First-principles data

AuCrSnS3 (Cmcm, orthorhombic) by r2SCAN and PBEsol+U => ε(0) 26.2
NiO$_4$S (P2$_1$/m), at T = 600 K by r2SCAN+U+rVV10 => intragranular κ$_{lat}$ along the a axis (grain size 100 nm) 4.1 W/mK, grain-interior phonon thermal conductivity parallel to b at 100 nm grain size 2.8 W/mK, c-axis κ$_{ph}$ within one 100 nm crystallite 0.94 W/mK
Cu$_3$F$_3$MoO$_3$ (R3) by r2SCAN meta-GGA => electron Fröhlich coupling constant 1.40, E$_b$ (electron polaron) 46 meV, electron polaron mass 1.4 mₑ, Fröhlich α (holes) 2.92, binding energy of the hole polaron 100 meV, hole polaron effective mass 10 mₑ
Cu$_2$O$_2$Tl (Imma) by r2SCAN meta-GGA => mass-specific isochoric heat capacity at 298 K 0.290 kJ/(kg K)
AlCuSeTe (Cc), valence-band holes by HSE06 with spin–orbit coupling => thermoelectric power (TEP) at 300 K with doping of 1e+18 per cubic centimetre 422 uV/K, thermoelectric power (TEP) at 300 K with doping of 1e+19 per cubic centimetre 239 uV/K, thermoelectric power (TEP) at 300 K with doping of 1e+20 per cubic centimetre 118 uV/K, thermoelectric power (TEP) at 300 K with doping of 1e+21 per cubic centimetre 53 uV/K
RbNd2CuS4 (Cmcm) by r2SCAN meta-GGA => ε(0) 14.1
orthorhombic NaTaO3 (Pnma) by r2SCAN meta-GGA => √⟨u_a²⟩ of Na at 298 K 0.124 Å, b-axis RMS displacement of Na at 298 K 0.118 Å, r.m.s. amplitude of thermal vibration of Na along the c-axis at T = 298 K 0.108 Å, √⟨u_a²⟩ of Ta at 298 K 0.059 Å, b-axis RMS displacement of Ta at 298 K 0.063 Å, r.m.s. amplitude of thermal vibration of Ta along the c-axis at T = 298 K 0.060 Å
NdZnPO (R-3m), electrons by HSE06 hybrid DFT => thermoelectric power (TEP) at 900 K with doping of 1e+18 per cubic centimetre -727 uV/K, thermoelectric power (TEP) at 900 K with doping of 1e+19 per cubic centimetre -528 uV/K, thermoelectric power (TEP) at 900 K with doping of 1e+20 per cubic centimetre -331 uV/K, thermoelectric power (TEP) at 900 K with doping of 1e+21 per cubic centimetre -141 uV/K